DFT results

[r²SCAN+rVV10] Cs3Au2Cl (Cmcm): E_f = -0.95 eV per atom
[r²SCAN+U] calcium ferrite (Cmc21, #36): theoretical minimum direct energy gap = 3.34 eV [experiment: CaFe2O4 (orthorhombic, Pnma): band gap 1.9 eV]
[r²SCAN+rVV10] MgTlBi (P-62m): net magnetization = 0.00 Bohr magnetons per atom
[DFT (r2SCAN)] Ag2Ir4Tc3Li3 (P-6m2, #187): net magnetization = 0.00 Bohr magnetons per atom
[DFT-PBE] Ta5Si3C (P63/mcm): V/N = 14.7 Å3/atom
[HSEsol] kesterite-type ZnCu2SiTe4: theoretical Eg = 1.36 eV [experiment: ZnCu2SiTe4 (stannite, I-42m): band gap 1.47 eV (300 K, direct)]
[DFT-PBE] Co2Fe2Mn (Cmcm, #63): maximum local magnetic moment = 2.17 μB, magnetic polarization J = 0.00 T, unsigned degree of spin polarisation at EF = 0.0 %, energetic preference for ferromagnetism over the lowest-lying alternative ordering = -61 meV per magnetic atom
[DFT (r2SCAN)] InW7Nb2 (P4/mmm, #123), spin-restricted: density = 15.63 g/cc, cohesive energy = 7.06 eV per atom, DOS at EF = 0.773 per eV per atom
[evGW0 from r²SCAN] RbBa2Nb3O10 (P1): minimum direct band gap (evGW0) = 4.33 eV
[DFT (r2SCAN)] aluminum fluoride (P42/mnm, #136): net magnetization = 0.00 Bohr magnetons per atom
[DFT (r2SCAN)] PtNa2S2 (Immm, #71): theoretical minimum direct energy gap = 1.80 eV
[r²SCAN+D4] tungsten oxytetrachloride (I4, #79): net magnetization = 0.00 Bohr magnetons per atom